{"compound": "SiH₄ adsorbate on Ru(101̄1)", "method": "optB88-vdW//rev-vdW-DF2", "remark": "the same calculation in rev-vdW-DF2 missed its lab check on binding energies; some starts fell apart, so it may be short-lived", "harmonic ΔG_ads at 200 °C, 10 Pa [eV]": -1.11, "harmonic ΔG_ads at 300 °C, 10 Pa [eV]": -0.90, "harmonic ΔG_ads at 400 °C, 10 Pa [eV]": -0.70}
{"compound": "Al(CH₃)₂Cl adsorbate on Mo(110)", "method": "rev-vdW-DF2", "remark": "this method missed its lab check on binding energies; some starts fell apart, so it may be short-lived", "harmonic ΔG_ads at 200 °C, 10 Pa [eV]": -0.63, "harmonic ΔG_ads at 300 °C, 10 Pa [eV]": -0.34, "harmonic ΔG_ads at 400 °C, 10 Pa [eV]": -0.05}